DFT results

crystal & case & method & remark & ETS(covered) − ETS(clean), both relative to the gas phase [eV] \\
\hline
the reaction HCOOH* → CHOH* + O* on Ru(0001) precovered with 1.9 (MeCp) per nm² & 1.59 nm² cell & rev-vdW-DF2 & this method missed its lab check on clean surfaces' barriers; the clean surface's cell may differ in width & 0.16 \\